Crystal	Space group	System	Functional	Remark	Result
reaction 3 Al(CH3)3(g) + 1/2 [RhCl3]2(g) + 3/2 H2(g) → Rh(s) + 3 Al(CH3)2Cl(g) + 3 CH4(g)	-	-	CCSD(T) with measured sublimation enthalpies	-	reaction enthalpy at 298 K -7.91 eV
substitutional nitrogen impurity (N_O) in amorphous InGaZnO4 prepared by melt quenching at 270 K/ps	-	oxygen site, original nearest neighbors: Ga 1.89 Å, Zn 2.04 Å, Zn 2.04 Å, Zn 2.10 Å	HSE	a learned potential made the glass; not checked against measurements, and a related check on crystals missed; the RPA puts such levels lower in energy; one site in one model; may include the glass's own relaxation	transition level below conduction band (+1/-1) 0.67 eV
monoclinic HfZrO4 (HZO)	P21, #4	interstitial phosphorus, ordered alloy	r²SCAN with HSE06 band edges	a lower state may be missing	zero phonon line (hole capture at charge -1) 3.25 eV; relaxation energy (hole capture at charge -1) 1.45 eV; emission width at 300 K (hole capture at charge -1) 0.71 eV
cubic intermetallic Al2Lu	Fd-3m, #227	interstitial nitrogen	PBEsol + defect scattering theory	not checked against measurements	residual resistivity in the dilute limit 24.2 μΩ cm per at.%